* intermetallic Ti2Ta4Nb in P-1, no. 2, neutral Ta-on-Ti antisite defect, 35-atom cell: BEEF-vdW density of states within about 0.4 eV of the Fermi level 1.429 states/eV per atom
* chromium silver sulfide Cr2AgS4 in I41/amd, no. 141: HSE06 density of states within about 0.4 eV of the Fermi level 0.259 states/eV per atom, spin polarisation near the Fermi level 50.73 %, largest spin moment on one atom 2.915 μB